DFT results

## SrAg<sub>2</sub>Si<sub>2</sub> (#139)
r2SCAN meta-GGA results
ΔE<sub>f</sub>: -0.3 eV/atom

## BaPbVI6 (R3)
DFT (PBE) results
ΔE<sub>f</sub>: -1.0 eV/atom

## chalcopyrite CuBS<sub>2</sub>
DFT (PBEsol) results
ΔE<sub>f</sub>: -0.4 eV/atom

## CaY<sub>2</sub>ThTe<sub>6</sub> (#26)
r2SCAN+rVV10 results
ΔE<sub>f</sub>: -1.6 eV/atom